r2SCAN+rVV10 gives the reaction Ru(EtCp)2 → C14H17Ru* + H* (by C-H scission; Ru(EtCp)2 = bis(ethylcyclopentadienyl)ruthenium) at a full inhibitor layer of p-toluidine (bound by toluidine → C7H8N* + ½ H2; 1.9 per nm²) on pristine Ru(0001) (supercell area of 1.57 nm²) a Bader charge of the reacting C atom at the transition state of -0.24 e and a Bader charge of the reacting H atom at the transition state of -0.02 e.